First-principles data

Calculations on a Zr substitutional on Pb in PbO₂ [Pnma] (sublattice concentration 1/8) with WC (remark: doubtful: it includes the strain energy of another functional's geometry) yield a substitutional energy of -7.90 eV.
With PBEsol, we obtain for a Cl substitutional on S (next to 1 Cu and 3 In) in CuInS₂ [R3m] (sublattice concentration 1/14) a substitutional energy of 0.98 eV.
Calculations on P substituting for Si (site 1 of 2) in keatite (SiO2) [P43212] (1 in 12) with HSE06 (remark: doubtful: it includes the strain energy of another functional's geometry) yield a substitutional energy of 6.31 eV.
With PET-MAD-S 1.6 (machine-learned potential), we obtain for a Ta substitutional on Ti in Ti₂GaN [P6₃/mmc] (sublattice concentration 1/16) a substitutional energy of 1.15 eV.
Calculations on Mg substituting for Sr in BaSrRhGe [R3m] (1 in 7) with PET-OMat-S (machine-learned potential) yield a substitutional energy of 0.59 eV.
Calculations on an In substitutional on Si (9-fold site) in LaNi₆Si₄ [P6̄m2] (sublattice concentration 1/12) with MACE-MPA-0 (machine-learned potential) yield a substitutional energy of 2.06 eV.
Calculations on P substituting for Bi (4-fold site) in IrBi3O7 [Cmcm] (1 in 12) with r2SCAN (remark: doubtful: the cell's symmetry or starting geometry may have kept it from a lower structure) yield a substitutional energy of -0.28 eV.
With BLYP, we obtain for a Pd substitutional on Al in NiAs-type AlP [P6₃/mmc] (sublattice concentration 1/24) (remark: doubtful: it includes the strain energy of another functional's geometry) a substitutional energy of 0.75 eV.
With HSE06, we obtain for a Se substitutional on P in CuPS [Pnma] (sublattice concentration 1/8) a substitutional energy of 1.36 eV.
With LDA, we obtain for Zn substituting for Al (site 2 of 3) in InAl5N4As2 [R3] (1 in 10) (remark: doubtful: it includes the strain energy of another functional's geometry) a substitutional energy of 2.35 eV.
With HSE06, we obtain for a Sr substitutional on La in La₂PdO₂ [I4/mmm] (sublattice concentration 1/10) a substitutional energy of 1.40 eV.
Calculations on a Cd substitutional on Pb (8-fold site) in Th₅Pb₄ [P6₃/mcm] (sublattice concentration 1/16) with r2SCAN yield a substitutional energy of 0.79 eV.